{"formula": "KFeBr3", "sg": "Pnma", "case": "at 300 K", "xc": "r2SCAN+U+rVV10", "a-axis phonon thermal conductivity κph [W/(m·K)]": 0.70, "phonon thermal conductivity along b [W/(m·K)]": 1.5, "LTC along the c-axis [W/(m·K)]": 0.63}
{"formula": "alpha-iron(II) sulphate", "sg": "#63", "case": "calculated at 300 K", "xc": "r2SCAN+U", "κ_lat [W/(m·K)]": 5.6, "lattice contribution to thermal conductivity in the isotopically pure limit [W/(m·K)]": 5.6, "κL at 100 nm grain size [W/(m·K)]": 4.4, "lattice thermal diffusivity [mm²/s]": 2.4, "isochoric heat capacity per unit volume [MJ/(m³ K)]": 2.33, "heat-capacity-weighted anharmonic phonon linewidth as a percentage of frequency": 2.1}